the gas-phase oxidative addition Ir(hfac)(CO)2 + HI → IrH(hfac)I(CO)2, hfac: hexafluoroacetylacetonate / transition-state theory with Eckart tunneling on ωB97M-V//ωB97X-D3(BJ) (remark: this method missed its lab check on rates; may be far slower at low pressure) / log₁₀[k_∞(100 °C)/(cm³ molec⁻¹ s⁻¹)] -18.7 / log₁₀[k_∞(200 °C)/(cm³ molec⁻¹ s⁻¹)] -17.6 / log₁₀[k_∞(300 °C)/(cm³ molec⁻¹ s⁻¹)] -16.9 / log₁₀[k_∞(400 °C)/(cm³ molec⁻¹ s⁻¹)] -16.4
formation of Ta(N(CH3)2)Br4 and Al(N(CH3)2)2Br from TaBr5 and Al(N(CH3)2)3 via gas-phase ligand exchange / transition-state theory with Eckart tunneling on ωB97M-V//ωB97X-D3(BJ) (remark: not checked against measurements; in ωB97M-V at 300 °C it's limited by collisions, so only an upper bound; overstated, as the saddle lies below the reactants) / log₁₀[k_∞(100 °C)/(cm³ molec⁻¹ s⁻¹)] -9.7 / log₁₀[k_∞(200 °C)/(cm³ molec⁻¹ s⁻¹)] -9.7 / log₁₀[k_∞(300 °C)/(cm³ molec⁻¹ s⁻¹)] -9.6 / log₁₀[k_∞(400 °C)/(cm³ molec⁻¹ s⁻¹)] -9.8
gas-phase ligand exchange Ta((CH3)3CN)(N(CH3)2)3 + BCl3 → Ta((CH3)3CN)(N(CH3)2)2Cl + BCl2N(CH3)2 / transition-state theory with Eckart tunneling on ωB97M-V//ωB97X-D3(BJ) (remark: not checked against measurements; in ωB97M-V at 300 °C it's limited by collisions, so only an upper bound; overstated, as the saddle lies below the reactants) / log₁₀[k_∞(100 °C)/(cm³ molec⁻¹ s⁻¹)] -9.6 / log₁₀[k_∞(200 °C)/(cm³ molec⁻¹ s⁻¹)] -9.6 / log₁₀[k_∞(300 °C)/(cm³ molec⁻¹ s⁻¹)] -9.5 / log₁₀[k_∞(400 °C)/(cm³ molec⁻¹ s⁻¹)] -9.5
reaction MoI4(g) + SiHCl3(g) → Mo(SiCl3)I3(g) + HI(g) / transition-state theory with Eckart tunneling on ωB97M-V//ωB97X-D3(BJ) (ωB97X-V for some structures) (remark: not checked against measurements) / log₁₀[k_∞(100 °C)/(cm³ molec⁻¹ s⁻¹)] -33.3 / log₁₀[k_∞(200 °C)/(cm³ molec⁻¹ s⁻¹)] -29.4 / log₁₀[k_∞(300 °C)/(cm³ molec⁻¹ s⁻¹)] -26.7 / log₁₀[k_∞(400 °C)/(cm³ molec⁻¹ s⁻¹)] -24.8
protonolysis reaction SiH2Cl2(g) + HBr(g) → SiH2BrCl(g) + HCl(g) / transition-state theory with Eckart tunneling on ωB97M-V//ωB97X-D3(BJ) (remark: this method missed its lab check on rates) / log₁₀[k_∞(100 °C)/(cm³ molec⁻¹ s⁻¹)] -33.3 / log₁₀[k_∞(200 °C)/(cm³ molec⁻¹ s⁻¹)] -29.0 / log₁₀[k_∞(300 °C)/(cm³ molec⁻¹ s⁻¹)] -26.1 / log₁₀[k_∞(400 °C)/(cm³ molec⁻¹ s⁻¹)] -24.1
protonolysis reaction PtF6(g) + N2H4(g) → Pt(NH2NH)F5(g) + HF(g) / transition-state theory with Eckart tunneling on PW6B95-D3(BJ)//ωB97X-D3(BJ) (remark: the same calculation in ωB97M-V missed its lab check on rates; in ωB97M-V at 300 °C it's limited by collisions, so only an upper bound; overstated, as the saddle lies below the reactants; strong spin-orbit coupling is left out) / log₁₀[k_∞(100 °C)/(cm³ molec⁻¹ s⁻¹)] -9.4 / log₁₀[k_∞(200 °C)/(cm³ molec⁻¹ s⁻¹)] -9.3 / log₁₀[k_∞(300 °C)/(cm³ molec⁻¹ s⁻¹)] -9.3 / log₁₀[k_∞(400 °C)/(cm³ molec⁻¹ s⁻¹)] -9.3
protonolysis reaction SiI3OCH3(g) + HI(g) → SiI4(g) + CH3OH(g) / transition-state theory with Eckart tunneling on PW6B95-D3(BJ)//ωB97X-D3(BJ) (remark: the same calculation in ωB97M-V missed its lab check on rates) / log₁₀[k_∞(100 °C)/(cm³ molec⁻¹ s⁻¹)] -28.0 / log₁₀[k_∞(200 °C)/(cm³ molec⁻¹ s⁻¹)] -25.1 / log₁₀[k_∞(300 °C)/(cm³ molec⁻¹ s⁻¹)] -23.2 / log₁₀[k_∞(400 °C)/(cm³ molec⁻¹ s⁻¹)] -21.9
protonolysis reaction SiBr2(OCH3)2(g) + CH3OH(g) → SiBr(OCH3)3(g) + HBr(g) / transition-state theory with Eckart tunneling on PW6B95-D3(BJ)//ωB97X-D3(BJ) (remark: the same calculation in ωB97M-V missed its lab check on rates) / log₁₀[k_∞(100 °C)/(cm³ molec⁻¹ s⁻¹)] -21.7 / log₁₀[k_∞(200 °C)/(cm³ molec⁻¹ s⁻¹)] -20.2 / log₁₀[k_∞(300 °C)/(cm³ molec⁻¹ s⁻¹)] -19.3 / log₁₀[k_∞(400 °C)/(cm³ molec⁻¹ s⁻¹)] -18.6
ligand-exchange pathway from Nb(C2H5)F4 + Zn(C2H5)2 to Nb(C2H5)2F3 + Zn(C2H5)F in the gas phase / transition-state theory with Eckart tunneling on PW6B95-D3(BJ)//ωB97X-D3(BJ) (remark: not checked against measurements; overstated, as the saddle lies below the reactants) / log₁₀[k_∞(100 °C)/(cm³ molec⁻¹ s⁻¹)] -15.9 / log₁₀[k_∞(200 °C)/(cm³ molec⁻¹ s⁻¹)] -15.0 / log₁₀[k_∞(300 °C)/(cm³ molec⁻¹ s⁻¹)] -15.0 / log₁₀[k_∞(400 °C)/(cm³ molec⁻¹ s⁻¹)] -15.1
W(CO)5 + HF → WHF(CO)5 (gas phase, oxidative addition) / transition-state theory with Eckart tunneling on CCSD(T)//ωB97X-D3(BJ) (remark: the same calculation in ωB97M-V missed its lab check on rates; may be far slower at low pressure; its basis overbinds saddles with such heavy atoms, so the barrier is probably too low) / log₁₀[k_∞(100 °C)/(cm³ molec⁻¹ s⁻¹)] -21.0 / log₁₀[k_∞(200 °C)/(cm³ molec⁻¹ s⁻¹)] -19.3 / log₁₀[k_∞(300 °C)/(cm³ molec⁻¹ s⁻¹)] -18.1 / log₁₀[k_∞(400 °C)/(cm³ molec⁻¹ s⁻¹)] -17.2
the gas-phase ligand exchange Nb(CH3)3Cl2 + SiH3N(CH3)2 → Nb(N(CH3)2)(CH3)2Cl2 + SiH3CH3 / transition-state theory with Eckart tunneling on r2SCAN-D4//ωB97X-D3(BJ) (remark: not checked against measurements) / log₁₀[k_∞(100 °C)/(cm³ molec⁻¹ s⁻¹)] -30.4 / log₁₀[k_∞(200 °C)/(cm³ molec⁻¹ s⁻¹)] -27.6 / log₁₀[k_∞(300 °C)/(cm³ molec⁻¹ s⁻¹)] -25.8 / log₁₀[k_∞(400 °C)/(cm³ molec⁻¹ s⁻¹)] -24.5
gas-phase oxidative addition Ir[MeNC(Me)NMe](CO)2 + CH3CH2I → Ir[MeNC(Me)NMe](C2H5)I(CO)2, Me-amd: N,N'-dimethylacetamidinate / transition-state theory with Eckart tunneling on ωB97M-V//ωB97X-D3(BJ) (remark: this method missed its lab check on rates; may be far slower at low pressure; backside and radical paths weren't searched) / log₁₀[k_∞(100 °C)/(cm³ molec⁻¹ s⁻¹)] -38.8 / log₁₀[k_∞(200 °C)/(cm³ molec⁻¹ s⁻¹)] -33.9 / log₁₀[k_∞(300 °C)/(cm³ molec⁻¹ s⁻¹)] -30.7 / log₁₀[k_∞(400 °C)/(cm³ molec⁻¹ s⁻¹)] -28.4